Relaxed structures from a DFT study of Ta on Si's site at the Si core of the basal 30° Shockley partial in SiC (P63mc)

They can include metastable forms and reference structures, such as a clean host or a free molecule. Learned potentials proposed many of the starting structures, and made any amorphous part.

The defect in the dipole's cell (C448Si447Ta, net moment 1 μB), relaxed in r2SCAN:
896
Lattice="19.1785 -20.1684 -0.681 18.2296 20.1684 0.7312 0 0 12.3107" pbc="T T T"
C 20.698 -0.313 0.02
Si 11.867 0.265 0.048
Si 17.142 0.311 0.037
Si 20.812 -2.201 0.14
C 15.392 -0.33 0.091
C 17.275 -17.957 0.187
Si 20.838 -17.332 0.192
C 20.889 -15.442 0.246
C 20.894 -5.356 0.246
Si 19.102 -4.73 0.233
C 19.047 -2.835 0.163
C 24.41 -2.828 0.196
Si 15.489 -2.219 0.196
Si 26.184 -2.161 0.22
C 15.555 -15.434 0.281
Si 19.115 -14.808 0.256
C 19.142 -12.913 0.288
C 24.502 -12.928 0.313
Si 15.586 -12.287 0.323
Si 20.926 -12.29 0.29
C 15.593 -10.402 0.324
C 20.932 -10.399 0.303
Si 17.369 -9.771 0.302
Si 22.713 -9.765 0.324
C 17.361 -7.879 0.286
C 22.705 -7.864 0.319
Si 15.582 -7.26 0.3
Si 20.917 -7.246 0.286
C 15.561 -5.375 0.274
Si 13.781 -4.755 0.313
Si 24.462 -4.711 0.284
C 13.74 -2.863 0.278
Si 10.249 -2.318 0.338
C 13.808 -12.901 0.362
C 10.257 -10.388 0.427
C 26.288 -10.405 0.385
Si 12.037 -9.773 0.375
C 12.033 -7.891 0.357
Si 10.253 -7.284 0.417
Si 26.283 -7.216 0.394
C 10.249 -5.413 0.422
C 26.277 -5.304 0.363
Si 28.07 -9.771 0.451
C 28.066 -7.859 0.477
Si 8.479 -4.784 0.496
Si 29.896 -4.712 0.547
C 8.486 -2.906 0.535
C 31.675 -5.356 0.594
C 29.943 -2.822 0.61
Si 4.999 -2.222 0.649
Si 8.667 0.248 0.591
C 3.221 -2.845 0.663
Si 31.753 -2.193 0.686
C 5.075 -0.327 0.747
C 31.889 -0.296 0.832
Si 3.327 0.312 0.775
Si 35.428 0.321 0.833
Si 30.154 0.364 0.921
C 3.427 2.203 0.871
Si 7.051 2.787 0.937
C 8.848 2.114 0.989
C 30.226 2.262 1.017
Si 33.745 2.846 0.955
C 7.09 4.684 0.995
Si 5.304 5.338 0.963
Si 7.112 7.859 1.04
Si 10.698 5.296 1.122
Si 32.02 5.377 1.066
C 10.69 7.21 1.124
Si 28.485 2.952 1.151
C 28.491 4.823 1.167
Si 26.71 5.423 1.245
C 26.709 7.3 1.234
Si 12.472 7.851 1.206
Si 28.488 7.907 1.173
C 12.465 9.752 1.216
Si 24.926 10.401 1.229
C 24.928 12.282 1.223
Si 12.474 12.919 1.247
C 24.995 2.254 1.322
C 12.497 4.683 1.26
C 23.178 4.755 1.327
Si 16.076 5.349 1.33
Si 21.401 5.374 1.347
C 16.052 7.245 1.285
C 21.382 7.266 1.312
Si 17.827 7.876 1.306
Si 23.151 7.901 1.288
C 17.818 9.765 1.293
C 23.148 9.779 1.268
Si 14.249 10.388 1.261
Si 19.596 10.399 1.293
C 14.254 12.288 1.281
C 19.604 12.292 1.299
Si 17.828 12.914 1.307
Si 23.158 12.909 1.27
C 17.853 14.804 1.337
C 23.174 14.792 1.3
Si 16.082 15.437 1.336
Si 21.41 15.431 1.335
C 14.339 2.189 1.425
C 19.702 2.215 1.435
Si 12.523 2.785 1.356
Si 17.915 2.837 1.432
Si 23.218 2.865 1.381
C 17.864 4.726 1.362
C 16.134 17.333 1.396
Si 17.925 17.963 1.413
Si 19.8 0.319 1.545
Si 25.058 0.338 1.477
C 18.008 19.859 1.492
C 18.053 -0.322 1.581
C 23.317 -0.297 1.556
Si 14.45 0.298 1.604
C 19.935 -17.959 1.716
Si 18.171 -17.328 1.734
C 16.39 -2.846 1.735
C 21.72 -2.826 1.703
Si 18.146 -2.211 1.691
Si 23.49 -2.185 1.7
C 12.661 -0.352 1.696
C 18.218 -15.438 1.789
Si 16.449 -14.804 1.819
Si 21.794 -14.815 1.794
C 21.819 -12.916 1.827
Si 18.253 -12.289 1.832
Si 23.607 -12.295 1.85
C 18.26 -10.401 1.839
Si 20.039 -9.768 1.839
C 14.694 -7.88 1.847
C 20.03 -7.873 1.827
Si 18.247 -7.253 1.818
C 18.223 -5.365 1.783
C 23.576 -5.344 1.827
Si 16.439 -4.739 1.795
Si 21.777 -4.721 1.781
C 27.194 -2.728 1.831
Si 12.827 -2.234 1.809
C 16.473 -12.911 1.852
Si 12.925 -12.273 1.912
C 12.928 -10.396 1.905
C 23.609 -10.398 1.869
Si 14.703 -9.77 1.866
Si 25.393 -9.762 1.914
C 25.386 -7.851 1.922
Si 12.913 -7.265 1.884
Si 23.595 -7.236 1.865
C 12.893 -5.379 1.868
Si 11.113 -4.758 1.944
Si 27.185 -4.661 1.91
Si 9.364 -9.773 1.975
C 9.362 -7.897 1.962
Si 7.589 -7.275 2.022
Si 28.963 -7.229 2.035
C 7.598 -5.4 2.045
C 11.066 -2.832 1.951
C 28.971 -5.325 2.053
Si 5.838 -4.75 2.104
Si 7.665 -2.259 2.116
Si 29.041 -2.166 2.14
Si 32.582 -4.724 2.157
C 5.876 -2.856 2.162
C 32.635 -2.826 2.222
Si 2.349 -2.209 2.213
C 7.827 -0.367 2.195
Si 34.434 -2.202 2.261
C 2.423 -0.314 2.291
Si 0.671 0.319 2.312
Si 6.027 0.287 2.276
Si 27.591 0.537 2.338
C 29.254 -0.297 2.445
C 34.526 -0.306 2.36
Si 32.769 0.33 2.396
C 6.127 2.174 2.443
Si 4.346 2.82 2.427
C 32.852 2.22 2.491
C 4.396 4.713 2.486
Si 9.781 2.727 2.62
Si 31.104 2.871 2.563
C 9.791 4.645 2.625
C 31.129 4.757 2.613
Si 8.001 5.309 2.559
C 8.008 7.221 2.584
C 27.613 2.363 2.717
Si 29.371 5.42 2.694
C 29.378 7.298 2.704
Si 9.792 7.848 2.653
C 9.787 9.753 2.68
Si 11.569 10.39 2.745
Si 25.847 2.918 2.834
C 25.825 4.792 2.802
Si 13.395 5.328 2.801
Si 24.052 5.398 2.849
C 13.375 7.23 2.761
C 24.042 7.284 2.823
Si 15.154 7.865 2.812
Si 20.492 7.885 2.848
Si 25.817 7.905 2.779
C 15.144 9.758 2.807
C 20.485 9.771 2.831
C 25.815 9.778 2.759
Si 16.925 10.394 2.829
Si 22.261 10.404 2.811
C 11.569 12.298 2.771
C 16.932 12.29 2.841
C 22.267 12.291 2.811
Si 15.153 12.914 2.829
Si 20.495 12.915 2.839
C 11.606 2.135 2.898
C 22.351 2.23 2.941
C 15.19 4.713 2.87
C 20.524 4.737 2.898
Si 18.743 5.361 2.894
C 18.72 7.255 2.852
C 15.179 14.806 2.859
C 20.517 14.801 2.869
Si 18.75 15.435 2.885
C 18.797 17.329 2.942
C 26.03 -0.256 3.04
C 17.035 2.206 2.98
Si 15.237 2.824 2.953
Si 20.572 2.848 2.96
C 15.4 -0.334 3.135
C 20.686 -0.312 3.107
Si 17.146 0.31 3.095
Si 22.43 0.334 3.067
C 19.044 -2.835 3.245
Si 20.807 -2.2 3.222
C 17.275 -17.956 3.263
Si 20.84 -17.332 3.267
C 20.89 -15.442 3.323
Si 19.117 -14.808 3.333
C 15.562 -5.376 3.348
C 20.892 -5.356 3.326
Si 19.101 -4.73 3.312
C 13.741 -2.867 3.334
C 24.438 -2.793 3.272
Si 15.489 -2.222 3.261
Si 26.224 -2.121 3.298
Si 11.791 0.255 3.297
C 15.557 -15.432 3.358
C 13.809 -12.9 3.44
C 19.142 -12.913 3.366
C 24.5 -12.924 3.391
Si 15.587 -12.286 3.398
Si 20.926 -12.29 3.367
C 15.593 -10.402 3.399
C 20.932 -10.399 3.38
Si 17.37 -9.771 3.379
Si 22.713 -9.765 3.403
C 12.033 -7.891 3.434
C 17.362 -7.879 3.362
C 22.703 -7.866 3.399
Si 15.582 -7.26 3.377
Si 20.916 -7.246 3.365
C 26.278 -5.304 3.441
Si 13.782 -4.758 3.385
Si 24.473 -4.694 3.361
C 10.256 -10.387 3.505
C 26.287 -10.405 3.463
Si 12.037 -9.773 3.451
Si 28.07 -9.771 3.529
Si 10.252 -7.286 3.485
Si 26.283 -7.215 3.471
C 10.247 -5.415 3.492
C 28.065 -7.859 3.555
Si 8.476 -4.79 3.584
Si 29.892 -4.703 3.624
C 8.474 -2.917 3.646
Si 10.228 -2.316 3.598
C 31.672 -5.352 3.672
C 3.222 -2.844 3.735
C 29.933 -2.805 3.688
Si 5.001 -2.221 3.718
Si 31.747 -2.189 3.766
C 5.085 -0.327 3.79
Si 3.332 0.312 3.831
Si 8.594 0.262 3.841
C 31.855 -0.293 3.92
Si 35.429 0.322 3.908
C 3.43 2.202 3.945
Si 30.095 0.356 3.996
Si 7.037 2.802 4.022
Si 33.746 2.848 4.032
Si 5.3 5.343 4.041
C 8.812 2.138 4.085
C 30.206 2.244 4.102
C 7.082 4.695 4.074
Si 32.023 5.38 4.144
Si 7.111 7.859 4.118
C 10.217 -0.507 4.161
Si 28.473 2.926 4.233
C 28.486 4.802 4.244
Si 10.699 5.296 4.197
C 10.69 7.21 4.2
Si 28.487 7.909 4.25
C 12.502 4.688 4.331
Si 26.712 5.415 4.321
C 26.71 7.296 4.311
Si 12.473 7.851 4.283
C 12.465 9.752 4.293
C 23.149 9.777 4.344
Si 14.248 10.389 4.339
Si 24.926 10.401 4.305
C 24.929 12.282 4.3
Si 12.472 12.921 4.324
Si 23.159 12.91 4.345
C 24.992 2.26 4.401
Si 12.536 2.796 4.427
C 17.862 4.725 4.44
C 23.18 4.755 4.405
Si 16.074 5.348 4.408
Si 21.403 5.374 4.424
C 16.051 7.245 4.363
C 21.383 7.266 4.389
Si 17.827 7.876 4.384
Si 23.153 7.897 4.364
C 17.818 9.765 4.371
Si 19.596 10.399 4.371
C 14.253 12.29 4.358
C 19.604 12.292 4.377
Si 17.828 12.914 4.385
C 17.854 14.804 4.415
C 23.175 14.792 4.373
Si 16.083 15.437 4.413
Si 21.411 15.431 4.411
Si 25.099 0.366 4.528
C 14.355 2.191 4.497
C 19.699 2.215 4.515
Si 17.912 2.835 4.511
Si 23.22 2.866 4.456
C 16.136 17.332 4.472
Si 17.925 17.963 4.491
C 23.35 -0.29 4.608
Si 19.789 0.32 4.625
C 18.008 19.859 4.569
C 18.034 -0.32 4.663
Si 14.534 0.297 4.666
C 19.939 -17.96 4.792
Si 18.174 -17.328 4.81
C 16.379 -2.843 4.814
C 21.728 -2.822 4.778
Si 18.139 -2.209 4.77
Si 23.499 -2.176 4.772
C 12.845 -0.367 4.753
C 18.22 -15.438 4.866
Si 16.451 -14.802 4.896
Si 21.791 -14.811 4.873
C 16.473 -12.909 4.929
C 21.818 -12.914 4.905
Si 18.254 -12.289 4.91
Si 23.606 -12.295 4.928
C 18.26 -10.401 4.917
C 23.61 -10.398 4.948
Si 14.708 -9.775 4.944
Si 20.038 -9.768 4.916
C 14.705 -7.892 4.925
C 20.028 -7.872 4.905
Si 18.245 -7.252 4.896
Si 23.596 -7.232 4.94
C 12.927 -5.418 4.945
C 18.22 -5.364 4.862
C 23.579 -5.337 4.9
Si 16.434 -4.737 4.873
Si 21.78 -4.718 4.857
C 27.194 -2.734 4.908
Si 12.872 -2.261 4.883
Si 12.926 -12.271 4.988
C 12.929 -10.394 4.983
Si 25.393 -9.762 4.992
C 9.364 -7.889 5.04
C 25.387 -7.85 5
Si 12.93 -7.285 4.961
Si 11.153 -4.837 5.018
Si 27.186 -4.66 4.987
C 11.166 -3.008 5.021
Si 9.365 -9.768 5.052
Si 7.588 -7.277 5.101
Si 28.964 -7.228 5.111
C 7.59 -5.405 5.125
C 28.972 -5.324 5.128
Si 5.829 -4.756 5.183
Si 32.584 -4.725 5.232
C 5.844 -2.869 5.242
Si 7.602 -2.251 5.198
Si 29.02 -2.149 5.218
C 32.639 -2.829 5.294
Si 2.357 -2.209 5.29
Si 34.437 -2.202 5.336
C 7.615 -0.358 5.295
C 2.443 -0.314 5.366
C 34.531 -0.306 5.43
Si 0.682 0.318 5.387
Si 5.93 0.303 5.367
C 29.158 -0.26 5.51
Si 32.777 0.332 5.457
C 6.102 2.188 5.524
Si 4.335 2.832 5.507
C 32.853 2.223 5.564
Si 31.102 2.867 5.632
C 4.389 4.72 5.564
Si 8.003 5.309 5.636
Si 9.799 2.74 5.687
C 9.797 4.652 5.702
C 31.131 4.755 5.686
C 8.008 7.221 5.662
Si 9.793 7.847 5.73
C 27.59 2.37 5.784
Si 29.374 5.424 5.759
C 13.373 7.228 5.839
C 29.379 7.3 5.775
C 9.787 9.753 5.757
C 25.816 9.78 5.836
Si 11.569 10.39 5.823
C 11.569 12.298 5.848
C 10.243 -0.516 5.9
Si 25.835 2.929 5.907
C 25.822 4.798 5.882
Si 13.392 5.325 5.881
Si 24.05 5.401 5.927
C 18.721 7.255 5.929
C 24.042 7.285 5.901
Si 15.153 7.864 5.889
Si 20.493 7.885 5.926
Si 25.818 7.905 5.855
C 15.143 9.758 5.884
C 20.486 9.771 5.908
Si 16.925 10.393 5.907
Si 22.262 10.403 5.888
C 16.932 12.29 5.919
C 22.269 12.292 5.889
Si 15.153 12.914 5.906
Si 20.496 12.915 5.916
C 15.18 14.806 5.936
C 20.519 14.802 5.946
C 11.637 2.154 5.957
C 22.356 2.23 6.017
Si 15.233 2.823 6.034
Si 20.575 2.847 6.037
C 15.188 4.712 5.95
C 20.527 4.736 5.975
Si 18.744 5.361 5.97
Si 18.752 15.436 5.963
C 18.802 17.33 6.018
C 25.944 -0.285 6.074
Si 22.45 0.335 6.129
Si 27.588 0.552 6.15
C 17.031 2.206 6.062
C 15.391 -0.33 6.246
C 20.701 -0.311 6.177
Si 11.867 0.265 6.204
Si 17.14 0.311 6.192
C 17.277 -17.955 6.338
Si 20.838 -17.332 6.346
C 19.048 -2.834 6.319
Si 20.813 -2.2 6.296
C 15.558 -15.431 6.433
C 20.889 -15.442 6.401
Si 19.116 -14.808 6.411
C 19.142 -12.913 6.444
Si 20.926 -12.29 6.446
C 17.361 -7.879 6.441
Si 20.917 -7.245 6.442
C 15.561 -5.375 6.429
C 20.894 -5.354 6.402
Si 19.102 -4.729 6.388
Si 24.471 -4.697 6.439
C 13.739 -2.863 6.433
C 24.429 -2.801 6.35
Si 15.488 -2.219 6.352
Si 26.206 -2.139 6.365
C 13.809 -12.899 6.516
C 24.502 -12.928 6.469
Si 15.588 -12.285 6.477
C 15.594 -10.401 6.479
C 20.932 -10.398 6.458
C 26.287 -10.405 6.54
Si 12.037 -9.771 6.53
Si 17.37 -9.771 6.457
Si 22.714 -9.764 6.48
C 12.033 -7.89 6.512
C 22.705 -7.862 6.476
Si 15.582 -7.26 6.455
Si 26.284 -7.214 6.549
C 26.279 -5.301 6.519
Si 13.78 -4.755 6.468
Si 10.249 -2.318 6.493
C 10.257 -10.386 6.581
Si 28.07 -9.771 6.606
C 28.065 -7.86 6.631
Si 10.253 -7.284 6.573
C 10.249 -5.413 6.577
C 31.674 -5.353 6.748
Si 8.479 -4.784 6.651
Si 29.895 -4.702 6.694
C 8.486 -2.906 6.691
Si 8.667 0.248 6.747
C 3.221 -2.845 6.819
C 29.942 -2.804 6.75
Si 4.999 -2.221 6.804
Si 31.758 -2.193 6.836
C 5.075 -0.328 6.902
Si 3.328 0.312 6.929
C 31.889 -0.297 6.978
Si 35.434 0.322 6.979
C 3.428 2.202 7.026
Si 30.152 0.346 7.051
C 8.848 2.114 7.144
Si 7.051 2.787 7.092
Si 33.748 2.85 7.105
Si 5.304 5.337 7.118
C 30.209 2.246 7.173
C 7.09 4.684 7.15
Si 32.024 5.38 7.217
Si 7.112 7.859 7.196
Si 28.486 2.976 7.292
C 28.495 4.832 7.315
Si 10.698 5.296 7.278
C 10.69 7.21 7.279
Si 28.489 7.911 7.324
C 12.497 4.683 7.415
Si 26.712 5.423 7.398
C 16.052 7.245 7.44
C 26.71 7.3 7.389
Si 12.472 7.852 7.361
Si 23.153 7.897 7.442
C 12.465 9.752 7.371
C 17.818 9.765 7.448
C 23.149 9.777 7.422
Si 14.249 10.388 7.417
Si 19.596 10.399 7.448
Si 24.926 10.401 7.383
C 14.254 12.289 7.436
C 24.928 12.281 7.378
Si 12.473 12.921 7.401
Si 23.158 12.909 7.425
C 24.996 2.253 7.481
Si 12.523 2.786 7.511
Si 23.22 2.865 7.536
C 17.863 4.726 7.517
C 23.181 4.754 7.483
Si 16.076 5.349 7.485
Si 21.403 5.373 7.502
C 21.383 7.265 7.467
Si 17.827 7.876 7.461
C 19.604 12.292 7.454
Si 17.828 12.914 7.462
C 17.854 14.804 7.492
C 23.174 14.792 7.455
Si 16.083 15.437 7.489
Si 21.411 15.431 7.491
C 16.137 17.332 7.547
Si 25.072 0.355 7.613
C 14.339 2.189 7.581
C 19.701 2.216 7.59
Si 17.914 2.837 7.587
Si 17.927 17.963 7.566
C 18.012 19.859 7.642
C 18.052 -0.322 7.735
C 23.34 -0.297 7.698
Si 19.798 0.32 7.698
Si 18.146 -2.21 7.846
Si 14.449 0.298 7.759
C 19.935 -17.959 7.871
Si 18.172 -17.328 7.888
C 18.218 -15.439 7.944
C 18.223 -5.365 7.939
Si 21.78 -4.719 7.935
C 16.39 -2.846 7.89
C 21.727 -2.823 7.858
Si 23.499 -2.182 7.855
C 12.66 -0.352 7.852
Si 16.45 -14.803 7.974
Si 21.794 -14.815 7.95
C 16.473 -12.911 8.007
C 21.819 -12.916 7.982
Si 18.253 -12.289 7.988
Si 23.607 -12.295 8.005
C 18.26 -10.401 7.995
C 23.61 -10.398 8.024
Si 14.704 -9.768 8.021
Si 20.039 -9.768 7.994
C 14.695 -7.879 8.003
C 20.029 -7.873 7.982
Si 12.913 -7.265 8.039
Si 18.247 -7.253 7.973
Si 23.596 -7.232 8.019
C 12.893 -5.379 8.023
C 23.58 -5.336 7.98
Si 16.439 -4.739 7.95
C 27.209 -2.72 7.982
Si 12.826 -2.234 7.964
Si 12.929 -12.268 8.065
C 12.93 -10.392 8.06
Si 9.364 -9.772 8.13
Si 25.393 -9.761 8.07
C 9.362 -7.897 8.117
C 25.387 -7.849 8.077
Si 11.113 -4.758 8.1
Si 27.191 -4.657 8.063
C 11.066 -2.832 8.107
Si 7.589 -7.275 8.177
Si 28.965 -7.23 8.186
C 7.598 -5.4 8.2
C 28.975 -5.326 8.201
Si 5.838 -4.75 8.26
Si 32.585 -4.727 8.309
C 5.876 -2.856 8.318
Si 7.665 -2.259 8.272
Si 29.059 -2.166 8.292
C 32.643 -2.83 8.37
Si 2.349 -2.209 8.368
Si 34.441 -2.202 8.412
C 7.827 -0.367 8.35
C 2.423 -0.314 8.445
Si 6.026 0.287 8.431
C 34.545 -0.306 8.503
Si 0.672 0.319 8.466
Si 32.797 0.332 8.529
Si 27.651 0.551 8.518
C 29.296 -0.297 8.598
C 6.126 2.174 8.599
C 32.859 2.223 8.637
Si 4.345 2.819 8.583
C 4.395 4.713 8.641
Si 31.108 2.869 8.707
Si 8.001 5.308 8.714
C 8.008 7.22 8.74
Si 9.781 2.727 8.775
C 9.791 4.645 8.781
C 31.133 4.758 8.761
Si 29.381 5.438 8.836
Si 9.793 7.848 8.808
C 9.787 9.753 8.835
C 27.626 2.378 8.856
C 13.375 7.23 8.916
C 29.382 7.309 8.853
Si 25.818 7.907 8.933
C 25.815 9.78 8.914
Si 11.57 10.39 8.9
C 11.57 12.297 8.926
Si 25.852 2.92 8.986
C 15.19 4.713 9.025
C 25.829 4.793 8.958
Si 13.395 5.328 8.956
Si 18.743 5.361 9.048
Si 24.053 5.399 9.005
C 18.72 7.255 9.007
C 24.043 7.284 8.979
Si 15.154 7.865 8.967
Si 20.492 7.885 9.003
C 15.144 9.758 8.962
C 20.485 9.771 8.985
Si 16.926 10.393 8.984
Si 22.261 10.404 8.965
C 16.933 12.29 8.996
C 22.267 12.291 8.966
Si 15.154 12.913 8.984
Si 20.495 12.915 8.994
C 15.181 14.805 9.013
C 20.517 14.802 9.024
Si 18.75 15.435 9.041
C 11.606 2.135 9.053
C 17.035 2.206 9.135
C 22.348 2.23 9.092
Si 15.237 2.824 9.108
Si 20.57 2.848 9.113
C 20.524 4.737 9.052
C 18.797 17.33 9.097
C 26.061 -0.244 9.175
Si 17.146 0.31 9.249
Si 22.432 0.335 9.211
C 15.4 -0.334 9.29
C 20.689 -0.312 9.255
C 17.277 -17.957 9.417
Si 20.839 -17.333 9.423
C 19.045 -2.835 9.399
C 24.448 -2.787 9.428
Si 15.489 -2.222 9.417
Si 20.809 -2.2 9.375
C 15.556 -15.432 9.512
C 20.89 -15.442 9.479
Si 19.116 -14.809 9.489
C 19.142 -12.914 9.521
C 24.5 -12.925 9.546
Si 20.926 -12.29 9.523
C 20.932 -10.399 9.535
Si 17.37 -9.771 9.534
C 17.362 -7.879 9.517
Si 15.582 -7.26 9.532
Si 20.916 -7.246 9.519
C 15.562 -5.375 9.503
C 20.893 -5.355 9.48
Si 13.782 -4.757 9.541
Si 19.101 -4.73 9.467
Si 24.477 -4.692 9.517
C 13.74 -2.867 9.49
Si 26.239 -2.12 9.451
Si 11.79 0.255 9.452
C 13.808 -12.899 9.594
Si 15.587 -12.286 9.554
C 15.593 -10.402 9.554
C 26.288 -10.405 9.618
Si 12.038 -9.772 9.606
Si 22.713 -9.766 9.557
C 12.033 -7.891 9.589
C 22.703 -7.866 9.552
Si 10.252 -7.286 9.641
Si 26.285 -7.214 9.626
C 10.247 -5.415 9.648
C 26.282 -5.3 9.594
C 10.257 -10.386 9.66
Si 28.071 -9.771 9.683
C 28.067 -7.858 9.708
Si 8.476 -4.79 9.74
C 31.679 -5.359 9.825
Si 29.9 -4.718 9.77
C 8.474 -2.917 9.801
C 29.955 -2.833 9.823
Si 10.228 -2.316 9.754
C 3.221 -2.844 9.89
Si 5 -2.221 9.873
Si 31.766 -2.192 9.914
C 5.084 -0.327 9.946
C 31.925 -0.296 10.049
Si 3.331 0.312 9.987
Si 8.594 0.262 9.996
Si 30.188 0.342 10.11
Si 35.432 0.321 10.063
C 3.43 2.202 10.101
C 8.812 2.138 10.241
Si 7.037 2.802 10.177
Si 33.748 2.848 10.185
C 7.082 4.694 10.23
Si 5.3 5.342 10.197
C 10.217 -0.507 10.316
C 30.224 2.243 10.251
Si 28.505 2.976 10.347
Si 32.023 5.38 10.296
Si 7.111 7.859 10.273
C 28.501 4.837 10.381
Si 10.7 5.296 10.352
C 10.69 7.21 10.355
Si 12.473 7.851 10.439
Si 28.49 7.91 10.405
C 12.465 9.751 10.449
C 12.502 4.688 10.486
Si 26.714 5.425 10.474
C 16.051 7.244 10.518
C 21.382 7.267 10.544
C 26.71 7.301 10.465
Si 17.827 7.876 10.539
Si 23.151 7.901 10.518
C 17.818 9.765 10.526
C 23.149 9.779 10.499
Si 14.25 10.387 10.494
Si 19.596 10.399 10.526
Si 24.926 10.402 10.46
C 14.256 12.287 10.513
C 19.604 12.292 10.532
C 24.929 12.283 10.455
Si 12.475 12.917 10.479
Si 17.828 12.914 10.54
Si 23.159 12.91 10.5
C 23.174 14.793 10.528
C 24.986 2.264 10.551
Si 12.536 2.796 10.582
Si 23.212 2.868 10.608
C 17.862 4.725 10.595
C 23.177 4.757 10.559
Si 16.074 5.348 10.563
Si 21.4 5.375 10.578
C 17.854 14.804 10.57
Si 16.083 15.437 10.568
Si 21.41 15.431 10.566
C 16.136 17.333 10.627
Si 17.926 17.963 10.646
Si 25.079 0.363 10.674
C 14.356 2.191 10.653
C 19.7 2.215 10.669
Si 17.912 2.835 10.666
C 18.01 19.858 10.725
C 18.036 -0.32 10.816
C 23.336 -0.293 10.752
Si 14.535 0.297 10.821
Si 19.791 0.319 10.778
C 19.937 -17.96 10.949
C 21.727 -2.823 10.931
Si 18.139 -2.21 10.924
Si 23.498 -2.181 10.929
C 12.846 -0.367 10.908
Si 18.172 -17.33 10.967
C 18.218 -15.44 11.022
Si 21.791 -14.811 11.028
C 18.22 -5.364 11.017
Si 16.434 -4.737 11.029
Si 21.78 -4.719 11.011
C 16.379 -2.843 10.969
Si 12.872 -2.261 11.038
Si 16.449 -14.804 11.053
C 16.472 -12.911 11.085
C 21.818 -12.914 11.06
Si 12.926 -12.272 11.145
Si 18.253 -12.289 11.066
Si 23.606 -12.295 11.084
C 12.929 -10.394 11.138
C 18.259 -10.401 11.072
C 23.61 -10.398 11.103
Si 14.708 -9.776 11.099
Si 20.038 -9.769 11.072
Si 25.394 -9.762 11.147
C 14.705 -7.892 11.08
C 20.028 -7.873 11.059
Si 12.93 -7.285 11.117
Si 18.245 -7.253 11.051
Si 23.595 -7.235 11.093
C 12.927 -5.418 11.101
C 23.578 -5.343 11.05
Si 27.189 -4.663 11.143
C 27.204 -2.726 11.069
Si 9.366 -9.769 11.208
C 9.365 -7.889 11.196
C 25.387 -7.85 11.154
Si 11.153 -4.837 11.174
C 11.166 -3.008 11.176
Si 7.588 -7.277 11.257
Si 28.965 -7.23 11.266
C 7.59 -5.405 11.281
C 28.975 -5.326 11.282
Si 5.828 -4.756 11.338
Si 32.583 -4.727 11.388
C 5.844 -2.87 11.397
Si 7.602 -2.251 11.354
Si 2.356 -2.209 11.446
Si 29.07 -2.198 11.353
C 32.638 -2.829 11.453
Si 34.438 -2.202 11.494
C 7.615 -0.358 11.45
C 2.441 -0.314 11.522
Si 0.679 0.317 11.545
Si 5.93 0.303 11.522
C 29.374 -0.371 11.59
C 34.539 -0.307 11.591
Si 32.789 0.33 11.615
C 6.102 2.188 11.679
C 32.859 2.221 11.719
Si 4.335 2.831 11.663
C 4.389 4.72 11.719
Si 9.8 2.74 11.843
Si 31.112 2.873 11.787
C 31.131 4.758 11.84
Si 8.003 5.309 11.791
C 8.008 7.221 11.818
C 27.585 2.525 11.893
C 9.797 4.652 11.858
Si 29.375 5.425 11.92
C 29.379 7.301 11.934
Si 9.793 7.847 11.886
C 9.787 9.753 11.912
C 25.807 4.823 12.035
Si 13.392 5.325 12.037
C 13.374 7.228 11.995
Si 15.153 7.864 12.045
Si 25.817 7.907 12.011
C 15.144 9.757 12.04
C 25.816 9.782 11.992
Si 11.57 10.39 11.978
Si 22.262 10.404 12.043
C 11.57 12.297 12.004
C 22.269 12.293 12.044
C 10.244 -0.515 12.055
Ta 27.659 0.541 12.121
C 11.637 2.154 12.113
Si 25.807 2.963 12.056
C 15.188 4.712 12.106
C 20.525 4.736 12.13
Si 18.744 5.361 12.126
Si 24.04 5.414 12.082
C 18.72 7.255 12.085
C 24.037 7.294 12.056
Si 20.492 7.885 12.081
C 20.486 9.771 12.063
Si 16.925 10.393 12.062
C 16.933 12.29 12.074
Si 15.154 12.913 12.062
Si 20.496 12.916 12.072
C 15.18 14.806 12.092
C 20.519 14.802 12.102
Si 18.751 15.436 12.119
C 17.033 2.206 12.218
C 22.354 2.23 12.172
Si 15.234 2.823 12.189
Si 20.574 2.847 12.192
C 18.8 17.331 12.175
C 25.823 -0.344 12.259
Si 22.447 0.334 12.289
